First-principles data

1. Mo2WTe6 [C2/m], (001)-plane biaxial strain: -1.2%: rVV10 elastic strain energy 2.149 meV per atom, average in-plane stress (tensile positive) -1.062 GPa
2. Ru [Fm-3m], (111)-plane biaxial strain: +0.5%: MACE-MPA-0 (machine-learned potential) elastic strain energy 1.658 meV per atom, average in-plane stress (tensile positive) 3.730 GPa
3. MoTa2O8 [Cmm2], under +6.75% shear between [010] and [001]: PET-OMat-S (machine-learned potential) (remark: doubtful: the cells may differ in a second way, such as a distortion that only some of them made, so their differences needn't come from the stated change) elastic strain energy 10.39 meV per atom
4. C18H8N4O2 [C2/m], -1% uniaxial strain along [100]: SevenNet-0+D3(BJ) (machine-learned potential) elastic strain energy 0.000 meV per atom, uniaxial tensile stress (negative in compression) -0.007 GPa
5. Ruddlesden-Popper TiSr2O4 [I4/mmm], under +1.5% shear between [110] and [001]: DFT (PBEsol) elastic strain energy 0.662 meV per atom, τ 1.057 GPa
6. Ga4ZnMn5 [P4/mmm], (001)-plane biaxial strain: +2.4%: DFT (PBEsol) (remark: doubtful) elastic strain energy 7.978 meV per atom
7. Na4HgP2 [R-3m], -1.5% uniaxial strain along [0001]: PET-OMat-S+D3(BJ) (machine-learned potential) elastic strain energy 1.190 meV per atom, uniaxial tensile stress (negative in compression) -1.026 GPa
8. NbKO3 [Amm2], under +3% shear between [001] and [100]: CHGNet 0.3.0 (machine-learned potential) elastic strain energy 2.240 meV per atom, τ 1.724 GPa
9. BaNiO2 [Cmcm], +2.4% biaxial strain in the (100) plane: r2SCAN meta-GGA (remark: doubtful: two programs disagree under PBEsol) elastic strain energy 9.518 meV per atom
10. CdTeMoO6 [P-421m], +3% uniaxial strain along [110]: r2SCAN+rVV10 elastic strain energy 4.462 meV per atom, uniaxial tensile stress (negative in compression) 3.397 GPa
11. AgYBaSe3 [Cmcm], biaxially strained by +2% in the (001) plane, cell otherwise fixed: MACE-MPA-0 (machine-learned potential) elastic strain energy 6.923 meV per atom, average in-plane stress (tensile positive) 1.922 GPa
12. WAg4O5 [I4/m], (001)-plane biaxial strain: -2%: DFT (PBEsol) elastic strain energy 6.416 meV per atom, average in-plane stress (tensile positive) -3.568 GPa
13. VTi2ZrC4 [C2/m], (001)-plane biaxial strain: -2.4%: r2SCAN meta-GGA elastic strain energy 23.26 meV per atom, average in-plane stress (tensile positive) -15.02 GPa
14. Ag3Au8 [C2/m], (001)-plane biaxial strain: -1.5%: EAM (force field) elastic strain energy 3.198 meV per atom, average in-plane stress (tensile positive) -2.081 GPa
15. InGeP [P3m1], (0001)-plane biaxial strain: +0.75%: r2SCAN meta-GGA elastic strain energy 1.144 meV per atom, average in-plane stress (tensile positive) 1.084 GPa
16. Al2YInN4 [P3m1], biaxially strained by +3% in the (0001) plane, cell otherwise fixed: DFT (PBEsol) elastic strain energy 22.73 meV per atom, average in-plane stress (tensile positive) 8.656 GPa
17. bcc Fe [Im-3m], biaxially strained by +3% in the (110) plane, cell otherwise fixed: MACE-MPA-0 (machine-learned potential) elastic strain energy 30.91 meV per atom, average in-plane stress (tensile positive) 12.96 GPa
18. InAu [Pnma], +1.2% uniaxial strain parallel to [100]: MACE-MPA-0 (machine-learned potential) elastic strain energy 0.168 meV per atom, uniaxial tensile stress (negative in compression) 0.204 GPa
19. Al4GaSc3N8 [Cm], (010)-plane biaxial strain: +2%: MACE-MPA-0+D3(BJ) (machine-learned potential) elastic strain energy 7.953 meV per atom, average in-plane stress (tensile positive) 5.375 GPa
20. CuPrO3 [R-3c], under +3.38% shear between [11-20] and [0001]: PET-OMat-S (machine-learned potential) elastic strain energy 2.920 meV per atom, τ 2.389 GPa
21. Ni5Pt2Fe2Mn [P4/mmm], -1% uniaxial strain parallel to [100]: CHGNet 0.3.0 (machine-learned potential) elastic strain energy 0.362 meV per atom, uniaxial tensile stress (negative in compression) -0.981 GPa
22. PtCo6Ge4 [P3m1], (0001)-plane biaxial strain: +1.5%: r2SCAN meta-GGA (remark: doubtful) elastic strain energy 5.357 meV per atom, average in-plane stress (tensile positive) 4.040 GPa
23. KClF6 [R-3m], (11-20)-plane biaxial strain: +0.8%: PET-MAD-S 1.6 (machine-learned potential) elastic strain energy 0.242 meV per atom, average in-plane stress (tensile positive) 0.326 GPa
24. TiMg6O8 [Fm-3m], -1% uniaxial strain parallel to [001]: PET-OMAD-S (machine-learned potential) elastic strain energy 0.660 meV per atom, uniaxial tensile stress (negative in compression) -2.134 GPa